Simulation summary

crystal; case; method; result
aqueous [La(C6H5O7)(OH)(H2O)5]⁻; "square antiprismatic, singlet, ligand bound by 2 carboxyl O, protonated at alcohol O; ligand, in any protonation state: citrate"; ωB97M-V/SMD//B3LYP-D4 with no outer waters; "HOMO energy -9.534 eV; LUMO energy (may be a diffuse state) 0.514 eV; continuum solvation energy -447.7 kJ/mol; dipole moment (about the center of mass) 19.87 D"
aqueous [Au(C₃H₃O₄)(H₂O)₃]²⁺ ion; "square planar, singlet, ligand bound by 1 carboxyl O, protonated at carboxyl O; ligand, in any protonation state: malonate"; ωB97M-V/SMD//B3LYP-D4 with no outer waters; "HOMO energy -11.250 eV; LUMO energy (may be a diffuse state) -2.589 eV; continuum solvation energy -970.2 kJ/mol; dipole moment (about the center of mass) 8.86 D"
[VO(C₂H₃O₂)(H₂O)₄]+ in aqueous media; "distorted octahedral, doublet, ligand bound by 1 carboxyl O; ligand, in any protonation state: acetate"; ωB97M-V/SMD//B3LYP-D4 with no outer waters; "HOMO energy -10.261 eV; LUMO energy (may be a diffuse state) 0.153 eV; continuum solvation energy -369.0 kJ/mol; dipole moment (about the center of mass) 13.67 D"
[Zr(C₆H₅O₃)(OH)₃(H₂O)](aq); "distorted octahedral, singlet, ligand bound by 1 carbonyl O and 1 phenolic O; ligand, in any protonation state: maltolate"; ωB97M-V/SMD//B3LYP-D4 with no outer waters; "HOMO energy -8.599 eV; LUMO energy (may be a diffuse state) 0.383 eV; continuum solvation energy -140.6 kJ/mol; dipole moment 14.23 D"